{"formula": "CdZn5Te6", "sg": "Pmm2", "xc": "r2SCAN meta-GGA", "calculated band gap [eV]": 1.60}
{"formula": "NaZn2GaO4", "sg": "I-42m", "case": "biaxial ε_∥ = -1%, (110) plane", "xc": "DFT (PBEsol)", "calculated band gap [eV]": 1.56}
{"formula": "Be2CdZnTe2Se2", "sg": "Pmm2", "xc": "HISS", "calculated band gap [eV]": 2.43}
{"formula": "Be2SeTe", "sg": "I-42d", "case": "biaxial ε_∥ = +1.5%, (100) plane", "xc": "HSE06 hybrid DFT", "calculated band gap [eV]": 2.87}